Calculated properties

crystal; system; method; remark; ⁷¹Ga QCC (C_Q) [MHz]; quadrupolar asymmetry
amorphous InGaZnO4 with a low mass density of 4.75 g cm⁻³; Ga atom (bonded to 4 O at 1.82 to 1.95 Å), sample 6, generated by quenching, no defect introduced; r2SCAN meta-GGA; "such values missed their lab check; a learned potential made the glass"; -23.0; 0.27